Computed values

formula; symmetry; theory; result
TiCu2Ga; P4/mmm; DFT-r2SCAN; "density ρ 7.444 g/cm3; nearest-neighbor distance averaged over all atoms 2.671 Å; a 3.828 Å; cell length c 3.725 Å; Ga-site bond length averaged over the 12 nearest neighbours 2.683 Å"
In2AlP2N; Cm; DFT-r2SCAN; ΔEf -0.43 eV atom⁻¹